Calculated properties

diamond (C), substitutional sulfur complexed with substitutional magnesium, charge -1, spin 1/2, about Cs symmetry, nucleus: C with 4 C at 1.53 to 1.55 Å, 2.52 Å from the atom with the most spin, mean of 2 alike by PBEsol on HSE06 geometries (remark: this charge is never the stable one; probably depends on the cell's size) → carbon-13 contact hyperfine coupling 24.7 MHz, ¹³C anisotropic hyperfine parameter b (A∥ = a + 2b) 0.45 MHz, Voronoi spin population of the atom 0.016 electrons
4H-CSi (#186), carbon vacancy complexed with silicon-site vanadium, 4H polytype, charge +2, spin 1/2, on the hexagonal site of C and the quasi-cubic site of Si, about Cs symmetry, nucleus: C with 4 Si at 1.86 to 1.97 Å, 2.85 Å from the atom with the most spin by PBEsol on HSE06 geometries → carbon-13 contact hyperfine coupling 15.8 MHz, ¹³C anisotropic hyperfine parameter b (A∥ = a + 2b) 3.43 MHz, Voronoi spin population of the atom 0.031 electrons